DFT results

Compound & Case & Functional & Remark & Shortest C–W interatomic distance [Å] & Q$_{Bader}$ of solute C [e] & Voronoi atomic volume at the carbon solute [Å^3] \\
\hline
interstitial C at the asymmetric 35.4° grain boundary (1 -4 1)/(-11 -4 5) (Σ27) in bcc W & site ranked 3 of 77 from the most stable by a learned potential, 0.78 solute atoms per nm² & DFT-r2SCAN & the solute changed the boundary's structure & 2.08 & -1.55 & 11.8 \\